DFT results

The (11-20) surface of Al5P2As3 (R3m) (7.9 Å film) was studied in HSE06, where its EA equals 4.03 eV.